Relaxed structures from a DFT study of an O vacancy near the interface of amorphous La2O3 on amorphous HfO2

They can include metastable forms and reference structures, such as a clean host or a free molecule. Learned potentials proposed many of the starting structures, and made any amorphous part.

A periodic cell (Hf80La72O267, charge +1, net moment 1 μB), relaxed in HSE06:
419
Lattice="11 11 0 -11 11 0 0 0 24.8596" pbc="T T T"
La -9.026 9.162 0.119
La 2.004 9.17 0.07
O 4.51 6.186 0.25
Hf -1.388 7.122 0.304
O 8.287 13.16 0.347
La 1.226 15.697 0.264
O 4.424 17.151 0.312
Hf -1.312 18.126 0.341
La 1.044 4.75 0.493
O -2.649 13.198 0.469
O 0.521 7.489 0.808
La 7.591 10.616 0.849
O -10.276 10.821 0.884
O 0.75 10.814 0.87
O 0.593 18.357 0.881
La -3.343 10.473 1.008
La -6.495 12.892 1.135
La 4.396 12.941 1.086
La -3.527 15.445 1.434
O -2.147 19.575 1.368
La -3.391 4.315 1.478
O -2.172 8.452 1.515
O 5.934 8.661 1.527
O 0.361 14.038 1.472
O 0.276 2.907 1.554
O -1.402 5.52 1.58
O -5.094 8.549 1.614
O -1.581 16.665 1.708
O 2.923 8.486 2.021
O -8.1 8.603 2.071
O 6.025 11.621 2.251
O -4.892 11.54 2.362
O 3.812 14.742 2.389
O -6.481 14.701 2.509
La 4.016 5.971 2.734
O 1.557 5.577 2.857
La 4.065 16.931 2.86
La 0.773 11.736 2.976
La -10.148 11.759 2.983
O -4.602 16.911 2.989
O -4.595 5.667 3.06
O 3.255 11.772 3.14
O -7.656 11.878 3.122
La 0.788 7.837 3.205
La 4.581 9.777 3.183
La -6.405 9.741 3.266
O -1.552 11.183 3.342
La 7.799 7.804 3.356
La 0.901 18.949 3.392
O -2.823 3.432 3.55
La -3.31 7.634 3.485
O 9.596 11.217 3.527
O -2.908 14.582 3.499
La -0.356 15.269 3.624
La -0.41 4.116 3.651
O 1.607 16.814 3.716
La 7.583 12.17 4.039
La -3.369 12.359 4.033
O -1.193 7.713 4.421
O 1.071 9.892 4.367
O -1.202 18.88 4.437
O 1.121 2.582 4.52
O 6.679 9.491 4.468
O -9.803 10.004 4.501
O 0.986 13.542 4.484
La 3.489 13.711 4.532
O -4.423 9.274 4.569
La -7.43 13.754 4.571
O 4.132 5.094 4.957
O -7.15 8.131 4.988
O 3.965 8.318 5.014
La -4.48 15.679 5.013
O 4.291 15.895 5.039
La -4.41 4.464 5.297
O 5.793 13.23 5.268
O -5.128 13.434 5.469
La -1.107 10 5.623
La 9.935 10.077 5.707
O -3.646 17.677 5.745
O -3.641 6.59 5.835
O -0.907 15.36 5.799
O -0.826 4.307 5.865
O -2.461 11.848 6.15
La 2.689 10.369 6.151
O 8.438 11.835 6.214
La -8.302 10.407 6.283
La 2.604 17.333 6.34
O 0.787 7.465 6.506
La 5.831 8.373 6.471
O 0.691 18.602 6.514
La 2.812 6.416 6.572
La -1.324 6.474 6.612
La -5.342 8.139 6.569
La -1.384 17.532 6.594
O -8.069 12.871 6.723
O 2.833 12.882 6.698
La 0.625 2.617 6.909
La 0.518 13.587 6.853
O -5.894 10.379 7.142
O 5.073 10.483 7.115
O 0.62 10.731 7.066
O -10.377 10.824 7.197
La -4.357 12.104 7.432
La 6.574 12.248 7.434
O -1.762 8.754 7.601
O 1.686 15.467 7.626
O -1.909 19.785 7.625
O 1.807 4.496 7.684
O 3.103 8.634 7.789
O -7.923 8.628 7.852
O 6.488 14.545 7.928
O 4.286 16.782 7.897
O 4.521 5.621 8.034
La 3.879 14.456 8.258
La -7.043 14.358 8.383
La 0.67 8.806 8.49
La 0.66 19.789 8.548
O -4.485 14.016 8.748
O -1.353 5.947 8.916
O -1.389 16.914 8.862
O -5.047 8.049 9.089
O 5.935 8.156 9.079
O 0.527 2.347 9.311
La 4.362 9.939 9.347
O 0.483 13.273 9.254
La -6.627 9.878 9.41
O -3.521 11.088 9.468
O 7.437 11.268 9.517
La -3.271 4.81 9.57
La -2.886 8.878 9.634
O -6.649 12.221 9.642
O 4.467 12.348 9.557
La 8.063 8.987 9.668
La -3.266 15.8 9.678
La 0.62 4.887 9.904
La 0.523 15.847 9.889
O 1.784 7.032 9.975
O -8.902 10.24 10.019
O 2.117 10.278 9.966
La 3.928 17.575 9.976
O 1.665 18.043 10.015
La 4.063 6.568 10.057
La -1.314 11.986 10.196
La 9.709 12.019 10.187
O -0.718 9.634 10.319
O 2.898 3.97 10.411
O 2.85 14.986 10.354
O -0.754 20.634 10.354
O -1.871 3.362 10.543
O -1.695 14.48 10.596
La 2.124 12.399 10.667
La -8.882 12.35 10.752
O 5.887 15.097 11.106
La -4.92 12.864 11.168
O -5.168 15.165 11.229
La 6.102 12.79 11.298
O -7.092 8.54 11.55
O 3.936 8.569 11.557
La 1.34 8.823 11.721
O -3.15 5.929 11.755
O -3.151 16.939 11.796
La 1.309 19.823 11.766
O -2.707 12.238 12.069
O 8.33 12.201 12.124
O 0.057 1.355 12.213
O 0.069 12.322 12.184
O -3.323 9.546 12.295
O 7.649 9.551 12.321
O 4.393 16.879 12.333
O 0.914 4.679 12.399
O 4.39 5.918 12.401
O -0.22 7.149 12.354
O -7.164 12.682 12.38
O 3.815 12.658 12.355
O 0.911 15.668 12.413
O -0.237 18.134 12.385
La 3.135 3.922 12.78
Hf -4.655 5.149 12.809
La 3.109 14.92 12.76
La -1.412 3.254 12.867
La -1.387 14.259 12.888
Hf -4.643 16.17 12.9
La -2.347 7.679 13.103
La -2.345 18.694 13.12
O -8.976 10.742 13.191
O 2.014 10.704 13.206
Hf -6.777 7.691 13.325
Hf 4.217 7.728 13.347
O 7.178 14.322 13.344
O -3.79 14.342 13.387
O 2.212 7.502 13.564
Hf -2.999 11.014 13.564
Hf 8.024 10.994 13.612
O -4.993 11.78 13.576
O 6.001 11.787 13.587
O 2.217 18.478 13.57
O -4.785 7.19 13.664
O 6.219 7.224 13.7
Hf 0.721 6.184 13.795
Hf 0.721 17.173 13.809
Hf -7.133 11.384 13.986
Hf 3.836 11.389 13.988
Hf 0.394 0.59 14.117
O -1.168 9.89 14.117
O 9.849 9.903 14.123
Hf 0.375 11.558 14.093
O -6.62 9.438 14.41
O 4.394 9.469 14.429
O -1.432 1.533 14.536
O -1.462 12.498 14.501
O -5.809 15.368 14.503
O 5.202 15.384 14.475
O 1.322 2.287 14.607
O 1.28 13.274 14.598
O -0.426 4.578 14.71
O -0.433 15.589 14.728
O -3.115 5.854 14.845
O 2.363 5.042 14.878
Hf 6.26 13.474 14.947
O 2.365 16.017 14.867
O -3.125 16.862 14.872
O -0.704 7.253 15.022
Hf -4.729 13.458 14.951
O -0.698 18.266 15.045
O -6.817 12.977 15.091
O 4.164 13.009 15.06
O -6.564 7.054 15.47
O 4.437 7.085 15.488
O -3.37 8.945 15.46
O 7.644 8.981 15.454
Hf -4.469 7.117 15.744
O -3.543 11.752 15.655
O 7.475 11.781 15.653
Hf 6.531 7.149 15.764
O -8.3 10.869 15.91
O 2.699 10.896 15.901
Hf 1.096 14.7 15.95
Hf 1.105 3.713 15.953
O -2.96 3.315 16.055
Hf 4.085 4.909 16.12
Hf -1.611 5.472 16.143
Hf -1.3 8.95 16.051
O -2.962 14.274 16.059
Hf 4.098 15.896 16.112
Hf -1.284 19.979 16.073
O -0.041 11.025 16.171
O 10.967 11.028 16.186
Hf -1.594 16.524 16.152
Hf -7.07 9.113 16.409
Hf 3.933 9.131 16.417
O -5.897 11.001 16.494
O 5.106 11.044 16.486
Hf -1.758 12.457 16.618
Hf 9.266 12.467 16.647
O 2.889 3.437 16.86
O 0.388 5.662 16.889
O -5.555 14.01 16.884
O 5.431 14.035 16.86
O 2.877 14.436 16.858
O 0.405 16.666 16.896
Hf -4.185 10.242 17.034
Hf 6.822 10.284 17.022
O -2.295 7.208 17.064
O -2.289 18.25 17.081
O -0.321 2.902 17.164
O -5.083 5.581 17.2
O -5.273 8.441 17.221
O 2.206 8.402 17.177
O 5.742 8.479 17.221
Hf -7.23 12.534 17.181
Hf 3.747 12.545 17.154
O -0.326 13.882 17.163
O -5.099 16.582 17.197
O 2.223 19.389 17.213
O -2.188 10.472 17.428
O 8.816 10.463 17.443
Hf 1.419 10.364 17.54
O 3.322 6.066 17.633
Hf -9.555 10.37 17.565
O 3.339 17.043 17.641
O -0.178 8.956 17.731
O -0.16 19.98 17.751
Hf -3.891 14.658 17.851
Hf 7.099 14.668 17.852
O -2.265 4.898 18.03
O -2.266 15.916 18.013
O -9.154 12.393 18.056
O 1.832 12.385 18.053
O -3.069 12.84 18.224
O 7.911 12.837 18.204
Hf 1.404 6.635 18.29
O -7.522 10.347 18.283
O 3.469 10.34 18.252
Hf 1.434 17.607 18.306
Hf 4.827 6.241 18.95
O 1.408 4.536 19.023
Hf -6.165 6.277 18.964
O -4.775 10.317 18.986
O 6.234 10.338 18.972
O 1.419 15.519 19.019
O 4.608 12.729 19.129
O -0.88 1.068 19.176
Hf 0.574 2.652 19.176
Hf -2.132 6.539 19.168
O -2.554 8.523 19.218
O -0.887 12.063 19.224
O -6.381 12.711 19.173
Hf 0.557 13.639 19.164
Hf -2.118 17.54 19.181
O 8.484 8.52 19.287
Hf -1.185 10.028 19.323
Hf 9.856 10.03 19.343
O 0.892 10.302 19.547
O -4.16 6.533 19.638
O -10.066 10.314 19.589
O -4.165 17.554 19.584
O -0.14 17.965 19.649
O -0.171 6.97 19.652
O 4.385 4.543 19.787
O 4.458 15.585 19.839
Hf 4.458 10.845 19.913
O -3.992 14.442 19.859
O 7.036 14.439 19.86
Hf -6.531 10.819 19.965
O 2.655 6.689 20.055
O -6.217 7.946 20.119
O 4.764 7.933 20.07
Hf 6.66 8.647 20.126
O 2.712 17.654 20.099
Hf -4.323 8.647 20.168
O -1.051 3.337 20.322
O -1.085 14.342 20.309
Hf -2.563 12.883 20.361
Hf 8.453 12.878 20.354
Hf 2.438 4.706 20.81
O -2.576 10.765 20.793
O 8.466 10.758 20.794
O 1.708 13.62 20.846
Hf -5.752 13.898 20.806
Hf 5.271 13.872 20.784
Hf 2.434 15.688 20.82
O 1.707 2.652 20.861
O 3.089 9.742 21.095
O -0.701 9.153 21.248
O -7.831 9.664 21.194
O -1.93 5.88 21.288
O -1.93 16.904 21.267
O -0.653 20.126 21.261
O -5.24 9.996 21.432
O 5.684 9.966 21.369
Hf -9.764 9.956 21.493
Hf 1.161 9.999 21.463
O 0.649 16.211 21.523
O 0.703 5.271 21.579
O 6.713 12.697 21.633
Hf 3.516 7.775 21.726
O -6.856 12.08 21.685
O 4.134 12.092 21.65
O -4.281 12.805 21.703
O -3.43 7.954 21.809
O 7.434 7.952 21.832
Hf -0.231 7.053 21.929
Hf -7.394 7.648 21.863
Hf -0.182 18.019 21.917
O 3.732 14.523 22.017
O -7.303 14.507 22.066
O -5.081 15.644 22.128
Hf -0.859 4.052 22.284
Hf -0.879 15.019 22.268
O 6.123 15.246 22.307
O -1.898 2.21 22.404
O 1.516 8.169 22.392
O -1.815 13.142 22.428
O 1.534 19.128 22.442
Hf -3.642 5.95 22.494
O 3.245 5.948 22.491
Hf 8.569 9.551 22.516
Hf -3.62 16.944 22.483
Hf -2.481 9.605 22.559
O 2.989 16.847 22.608
O -5.618 6.685 22.713
O -9.892 11.457 22.7
O 1.082 11.468 22.709
Hf 2.495 13.025 22.801
Hf -8.529 13.044 22.867
Hf 5.009 10.741 23.097
Hf -6.01 10.709 23.154
O -2.675 15.322 23.302
O -1.341 19.03 23.336
O 0.639 3.134 23.404
O -2.596 4.4 23.403
O -1.301 8.158 23.387
O 0.665 14.132 23.372
Hf 7.277 13.586 23.471
O 4.156 8.776 23.564
Hf -3.607 13.41 23.596
Hf 4.52 15.775 23.621
Hf 4.475 4.729 23.656
O -0.43 5.795 23.652
O -6.886 8.823 23.674
O -0.435 16.712 23.671
O 6.7 9.484 23.811
O -4.294 9.401 23.868
O 9.094 10.73 23.924
O -2.021 10.84 23.972
O -7.614 11.613 24.144
O 3.379 11.551 24.11
O 6.06 12.01 24.185
O -4.895 11.902 24.283
O -3.567 6.623 24.448
O 3.097 14.377 24.367
O -3.608 17.606 24.438
O 3.068 3.446 24.487
La -0.501 1.414 24.572
Hf 5.729 7.801 24.644
La -0.462 12.423 24.595
O -5.067 14.565 24.577
Hf -5.309 7.741 24.673
O 5.879 14.639 24.775

A periodic cell (Hf80La72O267), relaxed in HSE06:
419
Lattice="11 11 0 -11 11 0 0 0 24.8596" pbc="T T T"
La -9.011 9.169 0.117
La 1.989 9.172 0.103
La 1.196 4.662 0.319
O 4.4 6.177 0.297
Hf -1.319 7.124 0.35
La 1.203 15.682 0.29
O 4.437 17.156 0.304
O -2.707 13.162 0.377
O 8.297 13.178 0.366
Hf -1.322 18.127 0.363
O 0.588 7.407 0.874
La -3.406 10.534 0.903
La 7.595 10.526 0.905
O -10.268 10.835 0.881
O 0.742 10.842 0.877
O 0.593 18.386 0.871
La -6.603 12.94 1.097
La 4.404 12.933 1.102
O 0.322 3.002 1.505
La -3.384 4.357 1.469
O -2.15 8.514 1.454
O 0.328 14.021 1.492
La -3.389 15.361 1.477
O -2.126 19.528 1.467
O -5.089 8.585 1.572
O 5.924 8.572 1.589
O -1.464 5.617 1.705
O -1.479 16.63 1.724
O -8.099 8.558 2.07
O 2.905 8.573 2.054
O -4.961 11.596 2.272
O 6.042 11.591 2.272
O -7.199 14.767 2.385
O 3.805 14.764 2.386
La 4.041 5.965 2.84
La 4.044 16.962 2.834
O -4.604 5.716 3.048
La -10.206 11.783 2.977
La 0.8 11.78 2.977
O -7.717 11.822 3.13
O 3.288 11.821 3.14
O -4.61 16.709 3.052
La -6.421 9.774 3.223
La 4.584 9.768 3.225
La 0.813 7.954 3.322
La 0.813 18.953 3.332
La -3.286 7.704 3.423
La -3.286 18.699 3.422
O -2.828 3.488 3.543
O -1.459 11.19 3.451
O 9.538 11.194 3.456
O -2.825 14.488 3.547
La -0.355 4.259 3.684
O 1.598 5.859 3.703
La -0.349 15.26 3.678
O 1.602 16.861 3.72
La -3.396 12.256 4
La 7.602 12.255 4.004
O 1.026 2.581 4.527
O -1.246 7.855 4.463
O -4.404 9.369 4.506
O 6.601 9.369 4.511
O -9.882 10.001 4.468
O 1.123 9.999 4.464
O 1.029 13.579 4.524
La -7.495 13.743 4.539
La 3.507 13.748 4.541
O -1.248 18.856 4.469
O 4.285 4.941 5.026
O -7.13 8.242 5.029
O 3.878 8.219 5.014
O 4.291 15.95 5.021
La -4.399 4.536 5.239
La -4.404 15.531 5.249
O -5.19 13.277 5.263
O 5.811 13.284 5.266
La -1.102 10.071 5.674
La 9.895 10.071 5.678
O -3.665 6.657 5.81
O -3.664 17.654 5.81
O -0.908 4.374 5.857
O -0.899 15.374 5.856
La -8.33 10.43 6.223
La 2.672 10.443 6.219
O -2.557 11.857 6.173
O 8.444 11.862 6.177
La 2.628 6.392 6.336
La 2.629 17.39 6.337
O 0.694 7.611 6.536
La -5.303 8.249 6.535
La 5.699 8.248 6.532
O 0.697 18.616 6.533
La -1.381 6.555 6.62
La -1.379 17.554 6.617
O -8.13 12.93 6.737
O 2.872 12.931 6.738
La 0.555 2.63 6.897
La 0.556 13.635 6.897
O -5.919 10.465 7.126
O 5.081 10.465 7.122
O -10.404 10.848 7.161
O 0.6 10.852 7.154
La -4.43 12.238 7.4
La 6.57 12.238 7.403
O 1.712 4.53 7.647
O 1.713 15.533 7.648
O -1.855 8.813 7.656
O -1.855 19.809 7.658
O -7.945 8.719 7.848
O 3.053 8.724 7.835
O 4.319 5.845 7.896
O 4.32 16.843 7.901
O -4.532 14.523 7.987
O 6.461 14.515 8.006
La -7.078 14.506 8.278
La 3.924 14.506 8.285
La 0.652 8.854 8.53
La 0.65 19.85 8.534
O -1.38 5.939 8.904
O -1.377 16.939 8.903
O -5.082 8.164 9.092
O 5.916 8.162 9.09
O 0.493 2.375 9.307
O 0.496 13.374 9.306
La -6.648 9.983 9.366
La 4.351 9.981 9.363
O -3.566 11.277 9.511
O 7.434 11.271 9.511
La -3.28 4.804 9.581
O -6.546 12.371 9.578
O 4.453 12.367 9.581
La -3.275 15.803 9.578
La -2.944 9 9.665
La 8.054 8.995 9.666
La 0.577 4.925 9.886
La 0.577 15.923 9.89
La 3.963 6.653 9.965
O 1.694 7.097 10.005
O -8.907 10.33 10.02
O 2.094 10.329 10.018
La 3.964 17.658 9.966
O 1.694 18.096 10.01
La -1.29 12.02 10.2
La 9.708 12.016 10.197
O 2.882 4.055 10.359
O -0.755 9.647 10.368
O 2.881 15.051 10.363
O -0.757 20.644 10.37
O -1.883 3.363 10.56
O -1.873 14.37 10.563
La -8.869 12.445 10.69
La 2.132 12.443 10.694
O -5.114 15.093 11.125
O 5.883 15.095 11.134
La -4.889 12.793 11.301
La 6.113 12.796 11.301
O -7.081 8.598 11.557
O 3.916 8.592 11.553
O -3.145 5.926 11.764
La 1.316 8.851 11.755
O -3.145 16.927 11.762
La 1.315 19.853 11.757
O -2.662 12.19 12.131
O 8.338 12.186 12.131
O 0.08 1.359 12.202
O 0.079 12.364 12.204
O 4.418 5.911 12.315
O -3.353 9.537 12.317
O 7.646 9.535 12.319
O 4.419 16.914 12.319
O 0.909 4.668 12.393
O -0.223 7.139 12.368
O -7.176 12.678 12.376
O 3.827 12.681 12.376
O 0.914 15.671 12.398
O -0.223 18.14 12.372
La 3.132 3.954 12.74
La 3.136 14.957 12.743
Hf -4.645 5.151 12.825
Hf -4.647 16.148 12.817
La -1.408 3.247 12.874
La -1.407 14.25 12.88
La -2.342 7.673 13.104
La -2.341 18.673 13.107
O -8.984 10.713 13.228
O 2.017 10.719 13.22
Hf -6.767 7.715 13.318
Hf 4.232 7.711 13.315
O -3.812 14.317 13.352
O 7.188 14.317 13.355
O 2.229 7.469 13.545
O 2.231 18.474 13.548
Hf -2.976 10.976 13.615
Hf 8.022 10.974 13.616
O -4.993 11.774 13.584
O 6.009 11.776 13.587
O -4.776 7.194 13.674
O 6.225 7.189 13.669
Hf 0.724 6.172 13.797
Hf 0.729 17.175 13.799
Hf -7.157 11.381 13.994
Hf 3.845 11.386 13.992
Hf 0.385 0.58 14.113
O -1.154 9.888 14.119
O 9.845 9.89 14.12
Hf 0.388 11.582 14.114
O -6.606 9.449 14.421
O 4.392 9.451 14.411
O -1.437 1.52 14.537
O -1.436 12.519 14.536
O -5.806 15.368 14.461
O 5.199 15.375 14.473
O 1.32 2.267 14.613
O 1.321 13.271 14.614
O -0.425 4.571 14.712
O -0.422 15.58 14.718
O 2.371 5.016 14.86
O -3.108 5.848 14.85
O 2.375 16.023 14.865
O -3.103 16.853 14.858
O -0.692 7.248 15.028
Hf -4.726 13.456 14.954
Hf 6.275 13.461 14.957
O -0.686 18.255 15.034
O -6.81 12.976 15.089
O 4.192 12.983 15.085
O 7.646 8.956 15.446
O -6.557 7.059 15.469
O 4.441 7.062 15.459
O -3.352 8.949 15.451
Hf -4.463 7.118 15.746
Hf 6.532 7.12 15.741
O -3.527 11.749 15.656
O 7.475 11.757 15.662
Hf 1.109 3.7 15.95
O -8.287 10.871 15.919
O 2.712 10.877 15.908
Hf 1.111 14.704 15.95
O -2.954 3.296 16.063
Hf 4.103 4.881 16.104
Hf -1.6 5.476 16.148
Hf -1.282 8.946 16.064
O -2.967 14.278 16.058
Hf 4.105 15.894 16.113
Hf -1.283 19.952 16.072
O -0.025 11.008 16.179
O 10.971 11.01 16.184
Hf -1.586 16.507 16.154
Hf -7.062 9.105 16.415
Hf 3.938 9.11 16.404
O -5.886 11.007 16.508
O 5.114 11.011 16.499
Hf -1.739 12.45 16.655
Hf 9.267 12.444 16.654
O 2.889 3.42 16.855
O 0.401 5.649 16.885
O -5.563 14.028 16.869
O 5.446 14.026 16.873
O 2.894 14.429 16.857
O 0.413 16.659 16.893
Hf -4.175 10.243 17.038
Hf 6.825 10.245 17.033
O -2.28 7.21 17.072
O -2.275 18.23 17.079
O -0.313 2.88 17.163
O -5.077 5.575 17.197
O -5.256 8.443 17.213
O 2.22 8.381 17.182
O 5.74 8.447 17.203
Hf -7.235 12.523 17.175
Hf 3.765 12.529 17.169
O -0.315 13.889 17.159
O -5.086 16.574 17.181
O 2.22 19.375 17.192
O -2.178 10.445 17.431
O 8.819 10.44 17.444
O 3.335 6.034 17.615
Hf -9.558 10.348 17.564
Hf 1.44 10.351 17.555
O 3.346 17.038 17.641
O -0.158 8.95 17.743
O -0.158 19.958 17.749
Hf -3.895 14.661 17.851
Hf 7.112 14.656 17.862
O -2.253 4.893 18.032
O 1.849 12.376 18.049
O -2.258 15.9 18.022
O -9.149 12.368 18.061
O -3.097 12.822 18.207
O 7.919 12.823 18.212
Hf 1.429 6.6 18.294
O -7.52 10.305 18.277
O 3.479 10.317 18.265
Hf 1.434 17.595 18.311
Hf 4.824 6.25 18.949
O 1.421 4.509 19.012
Hf -6.161 6.248 18.969
O -4.754 10.296 18.99
O 6.249 10.292 18.986
O 1.425 15.509 19.015
O -0.889 12.054 19.141
O -6.375 12.681 19.147
O 4.626 12.689 19.141
O -0.876 1.041 19.169
Hf 0.576 2.629 19.171
Hf -2.111 6.525 19.185
O -2.527 8.506 19.244
Hf 0.572 13.63 19.165
Hf -2.117 17.51 19.209
O 8.485 8.492 19.286
Hf -1.157 10.015 19.33
Hf 9.854 10.002 19.348
O -4.149 6.515 19.631
O -10.068 10.286 19.584
O 0.914 10.307 19.571
O -4.169 17.531 19.591
O -0.144 6.941 19.651
O -0.141 17.95 19.652
O 4.449 4.547 19.811
O 4.458 15.556 19.842
Hf -6.527 10.786 19.947
Hf 4.475 10.798 19.933
O -3.969 14.424 19.856
O 7.038 14.418 19.868
O 2.712 6.643 20.047
O -6.214 7.925 20.102
O 4.766 7.947 20.061
O 2.718 17.636 20.095
Hf -4.317 8.618 20.166
Hf 6.675 8.609 20.164
O -1.051 3.307 20.319
O -1.059 14.304 20.315
Hf -2.557 12.864 20.353
Hf 8.452 12.853 20.362
O 1.727 2.624 20.846
Hf 2.456 4.68 20.806
O 8.478 10.743 20.808
O -2.516 10.757 20.801
O 1.724 13.609 20.842
Hf -5.732 13.85 20.787
Hf 5.272 13.843 20.795
Hf 2.435 15.672 20.829
O 3.135 9.688 21.134
O -7.836 9.643 21.173
O -1.919 5.86 21.297
O -0.663 9.111 21.25
O -1.935 16.866 21.294
O -0.654 20.111 21.272
O 5.721 9.944 21.403
O -5.254 9.958 21.411
Hf -9.765 9.938 21.492
Hf 1.211 9.954 21.479
O 0.649 16.204 21.515
O 0.694 5.22 21.551
O 6.72 12.681 21.646
O -6.868 12.055 21.658
O 4.141 12.063 21.659
O -4.284 12.707 21.651
Hf 3.604 7.703 21.799
O -3.427 7.939 21.815
O 7.506 7.921 21.845
Hf -0.18 7.02 21.94
Hf -7.387 7.638 21.858
Hf -0.182 18.014 21.941
O -7.259 14.501 22.031
O 3.737 14.502 22.028
Hf -0.875 4.037 22.275
Hf -0.889 15.037 22.277
O 6.126 15.233 22.316
O -4.884 15.303 22.285
O -1.897 2.193 22.415
O 1.545 8.126 22.42
O -1.899 13.196 22.417
O 1.542 19.115 22.443
Hf -3.634 5.939 22.508
O 3.142 5.882 22.514
Hf 8.563 9.546 22.545
Hf -2.423 9.564 22.544
O 2.999 16.834 22.598
Hf -3.639 16.945 22.579
O -5.612 6.676 22.701
O -9.898 11.442 22.692
O 1.094 11.445 22.696
Hf -8.507 13.019 22.821
Hf 2.496 13.007 22.814
Hf -5.999 10.709 23.128
Hf 5.016 10.714 23.126
O 0.64 3.117 23.38
O -2.592 4.39 23.417
O -1.279 8.085 23.38
O 0.65 14.122 23.369
O -1.315 19.051 23.373
Hf -3.721 13.555 23.514
Hf 7.273 13.566 23.498
O -2.596 15.383 23.451
Hf 4.544 4.78 23.612
O 4.135 8.784 23.612
Hf 4.519 15.762 23.624
O -0.383 5.746 23.674
O -6.881 8.815 23.658
O -0.382 16.737 23.672
O -4.297 9.432 23.838
O 6.689 9.441 23.845
O -1.92 10.737 23.975
O 9.077 10.719 23.969
O -7.618 11.583 24.131
O 3.386 11.562 24.125
O -4.929 11.974 24.207
O 6.071 11.987 24.207
O 3.065 3.387 24.384
O 3.086 14.377 24.378
O -3.569 6.617 24.453
O -3.57 17.631 24.501
La -0.515 1.414 24.571
La -0.507 12.426 24.578
Hf -5.303 7.739 24.654
Hf 5.67 7.728 24.658
O -5.114 14.625 24.766
O 5.875 14.628 24.781
